Calculated properties

## amorphous oxide with a metal composition of In:Ga:Zn = 1:4:1, Ga atom (bonded to 6 O; 3.02 Å from the defect) at interstitial H (charge +1; as a hydroxyl; nearest metals Ga at 2.3 Å, Ga at 2.4 Å, Ga at 2.7 Å, Ga at 3.0 Å and Ga at 3.0 Å)
DFT (r2SCAN) results
remark: not checked against measurements; a learned potential made the glass; without the cell's charged background, about 0.2 eV higher per unit of positive charge; with the core hole its sign may differ
initial-state Ga 1s binding-energy shift (relative to its element's mean in the defect-free film): 0.27 eV
initial-state Ga 1s binding-energy shift (relative to the same atom without the defect): 0.32 eV

## amorphous gallium-zinc oxide (5:1 Ga:Zn), Ga atom (bonded to 4 O; to 5 O without the defect; 3.86 Å from the defect) at interstitial H (charge -1; as a hydroxyl; nearest metals Ga at 2.4 Å, Ga at 2.5 Å, Ga at 2.8 Å, Ga at 3.0 Å and Ga at 3.2 Å)
DFT (r2SCAN) results
remark: not checked against measurements; a learned potential made the glass; metals trap two of the electrons; includes a lasting rearrangement of the glass; without the cell's charged background, about 0.2 eV higher per unit of positive charge; with the core hole its sign may differ
initial-state Ga 1s binding-energy shift (relative to its element's mean in the defect-free film): 0.20 eV
initial-state Ga 1s binding-energy shift (relative to the same atom without the defect): 0.32 eV

## amorphous In-Ga oxide (In:Ga = 1:5), Ga atom (bonded to 4 O; 3.94 Å from the defect) at interstitial H (charge +1; as a hydroxyl; nearest metals Ga at 2.5 Å, Ga at 2.6 Å, In at 2.8 Å, Ga at 2.8 Å and Ga at 2.8 Å)
DFT (r2SCAN) results
remark: not checked against measurements; a learned potential made the glass; includes a lasting rearrangement of the glass; without the cell's charged background, about 0.2 eV higher per unit of positive charge; with the core hole its sign may differ
initial-state Ga 1s binding-energy shift (relative to its element's mean in the defect-free film): 0.08 eV
initial-state Ga 1s binding-energy shift (relative to the same atom without the defect): -0.01 eV

## amorphous oxide with a metal composition of In:Ga:Zn = 3:2:1, Ga atom (bonded to 4 O; 2.96 Å from the defect) at an O vacancy with one H 2.8 Å away (charge -1; as H on metal; the missing O was bonded to 4 In; the metals nearest to the vacant site are In at 1.7 Å, In at 2.0 Å, In at 2.2 Å, In at 2.4 Å and Ga at 3.4 Å)
DFT (r2SCAN) results
remark: not checked against measurements; a learned potential made the glass; it may ionize in a larger cell; metals trap two of the electrons, and in HSE06 such forms are almost never as stable as charge +1; without the cell's charged background, about 0.2 eV higher per unit of positive charge; with the core hole its sign may differ
initial-state Ga 1s binding-energy shift (relative to its element's mean in the defect-free film): -0.16 eV
initial-state Ga 1s binding-energy shift (relative to the same atom without the defect): -0.14 eV

## amorphous indium-gallium oxide (1:2 In:Ga), Ga atom (bonded to 5 O; 3.14 Å from the defect) at interstitial H (charge -1; as H on metal; nearest metals Ga at 1.5 Å, Ga at 2.5 Å, Ga at 3.0 Å, Ga at 3.1 Å and Ga at 3.3 Å)
DFT (r2SCAN) results
remark: not checked against measurements; a learned potential made the glass; usually not the lowest form at this charge; without the cell's charged background, about 0.2 eV higher per unit of positive charge; with the core hole its sign may differ
initial-state Ga 1s binding-energy shift (relative to its element's mean in the defect-free film): 0.20 eV
initial-state Ga 1s binding-energy shift (relative to the same atom without the defect): 0.09 eV

## amorphous In-Ga-Zn oxide (In:Ga:Zn = 1:3:2), Ga atom (bonded to 4 O; 2.61 Å from the defect) at interstitial H (charge -1; as H on metal; nearest metals Ga at 1.8 Å, In at 2.1 Å, Ga at 2.5 Å, Zn at 2.6 Å and Ga at 2.6 Å)
DFT (r2SCAN) results
remark: not checked against measurements; a learned potential made the glass; usually not the lowest form at this charge; without the cell's charged background, about 0.2 eV higher per unit of positive charge; with the core hole its sign may differ
initial-state Ga 1s binding-energy shift (relative to its element's mean in the defect-free film): -0.14 eV
initial-state Ga 1s binding-energy shift (relative to the same atom without the defect): -0.23 eV

## amorphous gallium-zinc oxide (2:1 Ga:Zn), Ga atom (with a share of the trapped electrons; neighbours O at 1.86, 1.88 and 2.03 Å; nearest metal Ga at 2.55 Å; 1.73 Å from the defect) at an O vacancy holding one H (charge -1; as H on metal; the missing O was bonded to 3 Ga; nearest metals Ga at 1.6 Å, Ga at 1.7 Å, Ga at 2.2 Å, Zn at 3.3 Å and Ga at 3.5 Å)
DFT (r2SCAN) results
remark: not checked against measurements; a learned potential made the glass; metals trap two of the electrons; without the cell's charged background, about 0.2 eV higher per unit of positive charge; with the core hole its sign may differ
initial-state Ga 1s binding-energy shift (relative to its element's mean in the defect-free film): 0.03 eV
initial-state Ga 1s binding-energy shift (relative to the same atom without the defect): -0.28 eV

## amorphous InGaZnO4 of low density (5.24 g/cm³), Ga atom (bonded to 4 O; 3.41 Å from the defect) at an O vacancy with one H 2.6 Å away (charge -1; as H on metal; the missing O was bonded to 2 In and 2 Zn; the metals nearest to the vacant site are In at 1.6 Å, In at 2.0 Å, Zn at 2.2 Å, Zn at 2.3 Å and Ga at 3.4 Å)
DFT (r2SCAN) results
remark: not checked against measurements; a learned potential made the glass; metals trap two of the electrons, and in HSE06 such forms are almost never as stable as charge +1; without the cell's charged background, about 0.2 eV higher per unit of positive charge; with the core hole its sign may differ
initial-state Ga 1s binding-energy shift (relative to its element's mean in the defect-free film): 0.23 eV
initial-state Ga 1s binding-energy shift (relative to the same atom without the defect): 0.06 eV

## Ga2O3 in the amorphous state, Ga atom (bonded to 4 O; 3.61 Å from the defect) at an O vacancy (charge 0; the missing O was bonded to 3 Ga; nearest metals Ga at 1.4 Å, Ga at 1.6 Å, Ga at 2.3 Å, Ga at 3.1 Å and Ga at 3.6 Å)
DFT (r2SCAN) results
remark: not checked against measurements; a learned potential made the glass; with the core hole its sign may differ
initial-state Ga 1s binding-energy shift (relative to its element's mean in the defect-free film): 0.42 eV
initial-state Ga 1s binding-energy shift (relative to the same atom without the defect): 0.11 eV

## amorphous oxide with a metal composition of In:Ga:Zn = 1:1:2, Ga atom (with a share of the trapped electrons; neighbours O at 1.89, 1.90 and 1.91 Å; nearest metal In at 2.66 Å; 1.63 Å from the defect) at an O vacancy holding one H (charge -1; as H on metal; the missing O was bonded to 1 In, 1 Ga and 2 Zn; nearest metals In at 1.6 Å, Ga at 1.6 Å, Zn at 2.5 Å, Ga at 2.9 Å and Zn at 2.9 Å)
DFT (r2SCAN) results
remark: not checked against measurements; a learned potential made the glass; metals trap two of the electrons, and in HSE06 such forms are almost never as stable as charge +1; without the cell's charged background, about 0.2 eV higher per unit of positive charge; with the core hole its sign may differ
initial-state Ga 1s binding-energy shift (relative to its element's mean in the defect-free film): 0.01 eV
initial-state Ga 1s binding-energy shift (relative to the same atom without the defect): 0.00 eV